First-principles data

At the DFT-r2SCAN level, the P_O defect in α-ferric oxide (doped with 16.7% phosphorus) shows a unit-cell edge length a of 5.062 angstrom, a c-axis length of 14.15 angstrom, a mean dopant–neighbour distance over the 4 closest atoms of 2.192 angstrom and a volume change per atom of -1.020 %.
At the DFT-PBE level, tetragonal Hf2O5Rb2 (P4/mmm) shows a unit-cell edge length a of 4.063 angstrom and a c-axis length of 9.144 angstrom.
At the DFT-PBE level, P substituting for Si in Ge7Si (P3m1) (1 in 4) shows a unit-cell edge length a of 4.062 angstrom, a c-axis length of 13.19 angstrom, a mean dopant–neighbour distance over the 4 closest atoms of 2.482 angstrom and a volume change per atom of 0.375 %.
At the PBE+D3(BJ) level, the Ga_Al defect (site 1 of 4) in rhombohedral Al4SSe3 (R3m) (substituted fraction x = 1/16) shows a unit-cell edge length a of 3.691 angstrom, a mean dopant–neighbour distance over the 4 closest atoms of 2.493 angstrom and a volume change per atom of 0.044 %.
According to DFT-PBEsol, trigonal CdMgTe2 (P3m1) has a unit-cell edge length a of 4.573 angstrom and a c-axis length of 7.460 angstrom.
At the DFT-PBEsol level, a thin film exposing the (001) face of titanium carbide (thickness: approx. 11 Å) shows a unit-cell edge length a of 3.035 angstrom, a mean NN distance of 2.114 angstrom and a thickness between the outermost atoms of 8.682 angstrom.
At the DFT-PBE level, beta-lithium antimonide shows a unit-cell edge length a of 6.556 angstrom. Experiment gives Li3Sb (Fm-3m) a = 6.57 Å (β, cF16).
According to rev-vdW-DF2, rhombohedral tungsten disulfide has a unit-cell edge length a of 3.174 angstrom, a c-axis length of 18.55 angstrom, a D_calc of 7.635 g/cc, a mean NN distance of 2.417 angstrom and a mean interlayer d-spacing of 6.182 angstrom. When it is measured, a = 3.16, c = 18.45 Å (3R) and the density is 7.73 g/cm³ (3R).
At the DFT-PBE level, rhombohedral C2NbZr (R-3m) shows a unit-cell edge length a of 3.235 angstrom, a c-axis length of 15.92 angstrom, a D_calc of 7.186 g/cc, a mean NN distance of 2.274 angstrom and a smallest interatomic separation of 2.256 angstrom.
At the DFT-r2SCAN level, the Sn_Bi defect in trigonal BaBi2Mg2 (P-3m1) (doped with 8.33% tin) shows a unit-cell edge length a of 4.872 angstrom, a c-axis length of 8.291 angstrom, a mean dopant–neighbour distance over the 4 closest atoms of 2.893 angstrom and a volume change per atom of -0.244 %.
According to DFT-PBE, the Si_Sb defect (next to 3 Ga and 1 In) in trigonal GaInSb2 (P3m1) (doped with 12.5% silicon) has a unit-cell edge length a of 4.436 angstrom, a c-axis length of 7.457 angstrom, a mean dopant–neighbour distance over the 4 closest atoms of 2.532 angstrom and a volume change per atom of -3.745 %.
At the DFT-r2SCAN level, the Al_Hg defect (site 1 of 3) in triclinic Cd3Hg3Se2Te4 (P1) (substituted fraction x = 1/6) shows a unit-cell edge length a of 4.562 angstrom, a b of 7.827 angstrom, a c-axis length of 12.01 angstrom, a mean dopant–neighbour distance over the 4 closest atoms of 2.663 angstrom and a volume change per atom of -0.191 %.
At the DFT-r2SCAN level, a sheet of WSSe shows a unit-cell edge length a of 3.248 angstrom and a thickness between the outermost atoms of 3.223 angstrom.
According to DFT-PBEsol, orthorhombic AlGaInP3 (C2221) has a unit-cell edge length a of 5.584 angstrom, a b of 16.84 angstrom, a c-axis length of 5.586 angstrom, a D_calc of 3.851 g/cc, a mean NN distance of 2.397 angstrom and a smallest interatomic separation of 2.370 angstrom.
At the DFT-r2SCAN level, the B_N defect (next to 1 Hf and 5 Ti) in tetragonal CHfNTi (P4mm) (substituted fraction x = 1/8) shows a unit-cell edge length a of 3.157 angstrom, a c-axis length of 8.928 angstrom, a mean dopant–neighbour distance over the 6 closest atoms of 2.210 angstrom and a volume change per atom of 0.979 %.
At the DFT-PBE level, Ge substituting for Al (next to 4 Ag and 8 Al) in AgAl3 (C2/m) (1 in 27) shows a unit-cell edge length a of 9.588 angstrom, a b of 2.893 angstrom, a c-axis length of 4.955 angstrom, a mean dopant–neighbour distance over the 12 closest atoms of 2.909 angstrom and a volume change per atom of 0.231 %.
At the DFT-r2SCAN level, the Sb_S defect in tetragonal Pb2SSe (P4/nmm) (substituted fraction x = 1/8) shows a unit-cell edge length a of 4.306 angstrom, a c-axis length of 12.23 angstrom, a mean dopant–neighbour distance over the 6 closest atoms of 3.103 angstrom and a volume change per atom of 0.909 %.
At the DFT (LDA) level, W2MoN3 (P-6m2) shows a unit-cell edge length a of 2.839 angstrom and a c-axis length of 8.535 angstrom.
According to DFT-PBEsol, the B_C defect (site 2 of 3) in orthorhombic C4NbTi3 (Pmmm) (doped with 6.25% boron) has a unit-cell edge length a of 3.076 angstrom, a b of 4.346 angstrom, a c-axis length of 6.143 angstrom, a mean dopant–neighbour distance over the 6 closest atoms of 2.206 angstrom and a volume change per atom of 0.624 %.
At the PBE+D3(BJ) level, trigonal PbSSeZn (P3m1) shows a unit-cell edge length a of 3.913 angstrom and a c-axis length of 15.16 angstrom.
At the DFT-PBEsol level, the B_C defect (site 2 of 3) in monoclinic C3Ge2Si5 (Cm) (doped with 16.7% boron) shows a unit-cell edge length a of 11.81 angstrom, a b of 3.222 angstrom, a c-axis length of 8.576 angstrom, a mean dopant–neighbour distance over the 3 closest atoms of 1.994 angstrom and a volume change per atom of 1.999 %.
At the DFT-r2SCAN level, the Ga_Si defect (site 3 of 4) in 8H-silicon carbide (doped with 3.12% gallium) shows a unit-cell edge length a of 3.082 angstrom, a c-axis length of 20.21 angstrom, a mean dopant–neighbour distance over the 4 closest atoms of 1.995 angstrom and a volume change per atom of 0.608 %.
At the DFT-PBE level, the Cu_Pt defect in cubic PtSiTi (F-43m) (substituted fraction x = 1/8) shows a unit-cell edge length a of 5.873 angstrom, a mean dopant–neighbour distance over the 8 closest atoms of 2.500 angstrom and a volume change per atom of -1.127 %.
According to DFT-r2SCAN, the Ge_Si defect in trigonal AlKO4Si (P31c) (substituted fraction x = 1/6) has a unit-cell edge length a of 5.167 angstrom, a c-axis length of 8.817 angstrom, a mean dopant–neighbour distance over the 4 closest atoms of 1.739 angstrom and a volume change per atom of 1.107 %.